First-principles data

| formula | space group | system | method | remark | result |
|---|---|---|---|---|---|
| cubic carbon | Fd-3m, #227 | substitutional Cr impurity, charge 0, spin 1, about Td symmetry, nucleus: C with 3 C at 1.50 to 1.51 Å and 1 Cr at 1.78 Å, 1.78 Å from the atom with the most spin, mean of 4 alike | DD-PBE0 on HSE06 geometries | - | isotropic HFCC for ¹³C -17.7 MHz; dipolar ¹³C hyperfine coupling constant T (A∥ = a_iso + 2T) -0.42 MHz; atomic spin population (Voronoi partitioning) -0.024 electrons |
| hafnium zirconate | Pc, #7 | Si–C defect pair (Si_{Hf}–C_{O}), polar orthorhombic phase, Hf and Zr in alternate (001) planes, charge +1, spin 1/2, on the O site with 2 Hf and 1 Zr at a mean 2.11 Å, about C1 symmetry, nucleus: C with 1 O at 1.44 Å, 1 Si at 1.85 Å and 1 Zr at 2.45 Å, part of the defect and with the most spin | r2SCAN on HSE06 geometries | in a test radical the isotropic part was over 25% off the all-electron value | isotropic HFCC for ¹³C 172 MHz; dipolar ¹³C hyperfine coupling constant T (A∥ = a_iso + 2T) 71.8 MHz |
| 4H-SiC | P63mc | Al on Si's site next to Si on C's site, 4H polytype, charge 0, spin 1/2, on the quasi-cubic site of C and the quasi-cubic site of Si, about C3v symmetry, nucleus: C with 4 Si at 1.87 to 1.90 Å, 3.2 Å from the atom with the most spin, mean of 3 alike | PBEsol on HSE06 geometries | - | isotropic HFCC for ¹³C 9.94 MHz; dipolar ¹³C hyperfine coupling constant T (A∥ = a_iso + 2T) 3.23 MHz; atomic spin population (Voronoi partitioning) 0.032 electrons |
| orthorhombic hafnium(IV) oxide | Pca2_1, #29 | Si–C defect pair (Si_{Hf}–C_{O}), charge -1, spin 1/2, on the O site with 4 Hf at a mean 2.18 Å, about C1 symmetry, nucleus: C with 1 Si at 1.86 Å and 3 Hf at 2.32 to 2.42 Å, part of the defect and with the most spin | r2SCAN on HSE06 geometries | this charge is never the stable one; the electron may be partly the host's own; in a test radical the isotropic part was over 25% off the all-electron value | isotropic HFCC for ¹³C 114 MHz; dipolar ¹³C hyperfine coupling constant T (A∥ = a_iso + 2T) 62.7 MHz |
| wurtzite aluminium nitride | - | Y–C defect pair (Y_{Al}–C_{N}), charge 0, spin 1/2, about C3v symmetry, nucleus: C with 3 Al at 1.94 Å and 1 Y at 2.22 Å, part of the defect and with the most spin | r2SCAN on HSE06 geometries | in a test radical the isotropic part was over 25% off the all-electron value | isotropic HFCC for ¹³C 95.0 MHz; dipolar ¹³C hyperfine coupling constant T (A∥ = a_iso + 2T) 63.7 MHz |
| beta-trisilicon tetranitride | P6_3/m, #176 | Si–C defect pair (Si_{N}–C_{N}), charge -1, spin 1/2, on the N site with 3 Si at a mean 1.73 Å and the N site with 3 Si at a mean 1.73 Å, about C1 symmetry, nucleus: C with 4 Si at 1.82 to 1.95 Å, part of the defect, 3.37 Å from the atom with the most spin | HSE06 | this charge is never the stable one | isotropic HFCC for ¹³C 79.1 MHz; dipolar ¹³C hyperfine coupling constant T (A∥ = a_iso + 2T) 6.15 MHz; atomic spin population (Voronoi partitioning) 0.084 electrons; s-orbital spin population in the atom's PAW sphere 0.011 electrons; integrated p spin density inside the atomic PAW sphere 0.032 electrons |